When WF6 adsorbed on a full inhibitor layer of (dimethylamino)trimethylsilane (bound by SiMe3(NMe2) → SiC5H14N* + ½ H2; 2.0 per nm²), less one molecule per cell, on clean (110) facet of W (simulation cell cross-section 1.48 nm²) is calculated with r2SCAN+rVV10, the shortest F–W distance between the molecule and the surface (F in the molecule, W in the surface) is 2.05 Å, the precursor W height above the top non-hydrogen atom of the undisturbed layer is -2.3 Å and the total Bader charge of the adsorbed molecule is -1.75 e.